Simulation summary

## PtAuIn2 (P-3m1, no. 164)
r2SCAN results
plasma energy ħω_p: 7.27 eV
vF,rms: 11.0 ×10⁵ m/s
ρ·λ: 10.6 ×10⁻¹⁶ Ω m²
minimum plasma frequency: 5.35 eV
max. plasma freq.: 8.07 eV
ρ × λ (best axis): 8.79 ×10⁻¹⁶ Ω m²

## Fe6GaSi (P4/mmm, no. 123)
r2SCAN results
principal component of the electric field gradient at the gallium site: 0.30 ×10²¹ V/m²
asymmetry parameter of the electric field gradient at Ga: 0.00
size of the Ga NMR quadrupolar coupling CQ: 1.25 MHz
highest zero-field quadrupole resonance frequency of the Ga nuclei: 0.624 MHz
principal component of the electric field gradient at the silicon site: -0.13 ×10²¹ V/m²
asymmetry parameter of the electric field gradient at Si: 0.00

## La2Te5O13 (P-1, no. 2)
r2SCAN+rVV10 results
electron occupation of the 5p subshell per tellurium atom: 1.9
barycentre of the filled part of the Te 5p band referenced to the valence band edge Ev: -4.00 eV
electron occupation of the 2p subshell per oxygen atom: 4.9
barycentre of the filled part of the O 2p band referenced to the valence band edge Ev: -2.37 eV

## HfTaN (P4/nmm, no. 129)
r2SCAN results
color coordinate L*: 78
a*: -1
b*: 18
chroma C*: 18

## Y2NiRhAl (Imm2)
r2SCAN results
second-order elastic constant C44: 17.9 GPa
second-order elastic constant C55: 49.7 GPa
second-order elastic constant C66: 32.4 GPa

## Sc2IrPtAl4 (Amm2)
r2SCAN results
ε2^inter(3 eV): 12
ε2^inter(5 eV): 8.9

## MnS2 (P63mc, no. 186)
r2SCAN+rVV10 results
electron band mass: 1.10 m0

## Nb4Mo3Ru (Pmmm)
r2SCAN results
rigidity modulus: 94.5 GPa
E-modulus: 249 GPa
Poisson's ratio: 0.32
density ρ: 9.59 g cm⁻³
bulk modulus of elasticity: 231 GPa
A^U: 0.51

## V4WMo5 (P4/mmm, no. 123)
r2SCAN results
formation energy per atom: -0.12 eV per atom

## Li3Ba2TaN4 (C2/c, no. 15)
HSE06 results
calculated smallest valence-to-conduction band separation at the same k-point: 3.54 eV
calculated band gap in the presence of spin-orbit coupling: 3.41 eV
calculated smallest same-k valence-to-conduction gap with SOC: 3.54 eV

## Ba2Pt6GeB (R-3m, no. 166)
r2SCAN results
average atomic basin volume of barium from Bader analysis: 22.9 Å³
average atomic basin volume of platinum from Bader analysis: 21.1 Å³
average atomic basin volume of germanium from Bader analysis: 15.0 Å³
average atomic basin volume of boron from Bader analysis: 6.5 Å³

## ZrTaS4 (P2/m, no. 10)
r2SCAN+rVV10 results
second-order elastic constant C11: 166 GPa
second-order elastic constant C12: 31.5 GPa
second-order elastic constant C13: 9.3 GPa
second-order elastic constant C22: 166 GPa
second-order elastic constant C23: 10.0 GPa
second-order elastic constant C33: 43.5 GPa

## LaIrSi (P63/mmc, no. 194)
r2SCAN results
reflectance (λ = 450 nm): 47 %
reflectance (λ = 550 nm): 45 %
reflectance (λ = 633 nm): 48 %
reflectance (λ = 650 nm): 47 %

## PbHgBr4 (C2/m, no. 12)
r2SCAN+rVV10 results
hole effective mass mh* normal to the (001) plane: 0.90 m0
mh* along b: 1.7 m0
hole effective mass along the a axis: 2.0 m0

## beta-Sb2Te3
r2SCAN+rVV10 results
ε2^inter(3 eV): 7.7
ε2^inter(5 eV): 2.1

## BaAlNbO5 (C2/c, no. 15)
r2SCAN shifted to the HSE06 gap results
refractive index for 589 nm light polarised at an angle of 12° to the a-axis: 2.01
refractive index along the b axis at 589 nm: 2.02
principal refractive index at 589 nm (axis inclined 12° to c): 2.07